First-principles data

| compound | symmetry | case | method | remark | result |
|---|---|---|---|---|---|
| Sr2MnS2F2 | P-4m2 | In substituting for Mn, 1 in 4 | r2SCAN+rVV10 | - | net μ_spin per cell 4.074 Bohr magnetons; maximum spin magnetic moment on a single atom 4.281 Bohr magnetons |
| In3Se2S | P3m1 | As substituting for Se (site 1 of 4), 1 in 12 | M08-HX | - | net μ_spin per cell 1 Bohr magnetons; maximum spin magnetic moment on a single atom 0.320 Bohr magnetons |
| scheelite YLF | - | V_Y× defect, cell size N_atoms = 24 | PBEsol0 | - | net μ_spin per cell 3 Bohr magnetons; maximum spin magnetic moment on a single atom 0.503 Bohr magnetons |
| orthorhombic MnO₄U | Imma | Mn_U× defect, cell size N_atoms = 24 | r²SCAN | - | net μ_spin per cell 21 Bohr magnetons; maximum spin magnetic moment on a single atom 3.938 Bohr magnetons |
| monoclinic Mg₅NiO₆ | C2/m | V_O× defect (site 2 of 2), cell size N_atoms = 36 | TM | - | net μ_spin per cell 6 Bohr magnetons; maximum spin magnetic moment on a single atom 1.600 Bohr magnetons |
| orthorhombic Ca₃OSi | Imma | C_O defect, substituted fraction x = 1/6 | r2SCAN+D3(BJ)-ATM | doubtful: the moment doesn't fit the electron count, so bands are partly filled on this k-mesh | net μ_spin per cell 0.892 Bohr magnetons; maximum spin magnetic moment on a single atom 0.546 Bohr magnetons |
| monoclinic MgO₃Zn₂ | Pm | V_Mg× defect (site 2 of 2), cell size N_atoms = 24 | r²SCAN | - | net μ_spin per cell 2 Bohr magnetons; maximum spin magnetic moment on a single atom 0.438 Bohr magnetons |
| titanium dioxide-II | Pbcn | Ag_Ti defect, substituted fraction x = 1/8 | LDA | doubtful: the moment doesn't fit the electron count, so bands are partly filled on this k-mesh | net μ_spin per cell 0.768 Bohr magnetons; maximum spin magnetic moment on a single atom 0.215 Bohr magnetons |
| rhombohedral Al₅AsP₃Sb | R3m | Te_P defect (site 2 of 3), substituted fraction x = 1/12 | GGA-PBEsol | doubtful | net μ_spin per cell 0.333 Bohr magnetons; maximum spin magnetic moment on a single atom 0.009 Bohr magnetons |
| tetragonal AsCoCu | P4/nmm | Sn_As defect, substituted fraction x = 1/8 | GGA-PBEsol | doubtful | net μ_spin per cell 0.000 Bohr magnetons |
| spinel Cu₂GeO₄ | - | P_O defect, substituted fraction x = 1/16 | r2SCAN+rVV10 | doubtful: the moment doesn't fit the electron count, so bands are partly filled on this k-mesh | net μ_spin per cell 0.875 Bohr magnetons; maximum spin magnetic moment on a single atom 0.677 Bohr magnetons |
| monoclinic BaTiO₃ (barium titanate) | P2₁/m | Y_Ba defect, substituted fraction x = 1/6 | r2SCAN+D3(BJ)-ATM | - | net μ_spin per cell 1 Bohr magnetons; maximum spin magnetic moment on a single atom 0.424 Bohr magnetons |
| tetragonal CaF₄Pd | I4/mcm | Bi_Ca defect, substituted fraction x = 1/4 | vdW-DF-C09 | - | net μ_spin per cell 0.926 Bohr magnetons; maximum spin magnetic moment on a single atom 0.227 Bohr magnetons |
| tetragonal ordered Mg₃In₀.₅Al₀.₅ | P4/mmm | Mn_Mg defect (next to 4 In and 8 Mg), substituted fraction x = 1/24 | r2SCAN+rVV10 | doubtful | net μ_spin per cell 3.459 Bohr magnetons |
| rhombohedral ordered MgS₀.₅Te₀.₅ | R3m | V_Mg× defect (next to 1 S and 3 Te), cell size N_atoms = 64 | MS0 | - | net μ_spin per cell 2 Bohr magnetons; maximum spin magnetic moment on a single atom 0.300 Bohr magnetons |
| trigonal Mg₂SiO₄ (magnesium orthosilicate) | P3̄m1 | Mn_Mg defect (site 1 of 2), substituted fraction x = 1/12 | r²SCAN | - | net μ_spin per cell 5 Bohr magnetons; maximum spin magnetic moment on a single atom 4.521 Bohr magnetons |
| monoclinic BaMg₂MnSe₄ | P2₁/m | V_Mn× defect, cell size N_atoms = 32 | N12 | doubtful: the moment doesn't fit the electron count, so bands are partly filled on this k-mesh | net μ_spin per cell 4.229 Bohr magnetons; maximum spin magnetic moment on a single atom 3.630 Bohr magnetons |
| bixbyite In2O3 | Ia-3 | Mn substituting for In (site 1 of 2), 1 in 16 | r2SCAN+rVV10 | - | net μ_spin per cell 4 Bohr magnetons; maximum spin magnetic moment on a single atom 3.536 Bohr magnetons |
| monoclinic MnO₃Sc | P2₁/c | N_O defect (site 1 of 3), substituted fraction x = 1/24 | GGA-PBEsol | not the ground state | net μ_spin per cell 30.96 Bohr magnetons; maximum spin magnetic moment on a single atom 3.413 Bohr magnetons |
| Bi2Si3O9 | P63/m | Rh substituting for Si, 1 in 6 | GGA-PBEsol | - | net μ_spin per cell 1 Bohr magnetons; maximum spin magnetic moment on a single atom 0.450 Bohr magnetons |
| rocksalt zinc oxide | - | N_O defect, dopant: N, 25% | mBJ | - | net μ_spin per cell 0.972 Bohr magnetons; maximum spin magnetic moment on a single atom 0.483 Bohr magnetons |
| orthorhombic BeF₃Rb | P2₁2₁2₁ | V_F× defect (site 1 of 3), cell size N_atoms = 40 | r²SCAN | - | net μ_spin per cell 1 Bohr magnetons; maximum spin magnetic moment on a single atom 0.051 Bohr magnetons |
| chalcopyrite silver aluminum selenide | I4̄2d | Ta_Ag defect, substituted fraction x = 1/10 | HLE17 | - | net μ_spin per cell 4.001 Bohr magnetons; maximum spin magnetic moment on a single atom 2.418 Bohr magnetons |
| CaLaPTe | R3m | neutral La vacancy, 28-atom cell | r²SCAN | doubtful: the moment doesn't fit the electron count, so bands are partly filled on this k-mesh | net μ_spin per cell 2.498 Bohr magnetons; maximum spin magnetic moment on a single atom 0.493 Bohr magnetons |